We ran DFT-r2SCAN on MnIrAl4 [Pmmm] and found that its maximum local moment m_max is 2.56 Bohr magnetons, its saturation magnetisation μ_0M_s is 0.00 T, its modulus of the electron spin polarization P(E_F) is 0.00 % and its magnetic energy difference ΔE = E_other − E_FM (lowest-energy other order) is -95 meV per magnetic atom.
When Na7CN2 [P-3m1] is calculated with DFT-r2SCAN, the mass density is 1.20 g cm⁻³, the atomization energy per atom is 2.71 eV per atom and the density of states at the Fermi energy is 0.258 per eV per atom.
When W3MoRe2C6 (11-22) [P-6] is calculated with DFT-r2SCAN, the surface energy per unit area is 3.76 J/m2.
When InGa3Se4 [P3m1] is calculated with TASK, the calculated smallest vertical gap minus fundamental gap at the TASK level is 0.00 eV.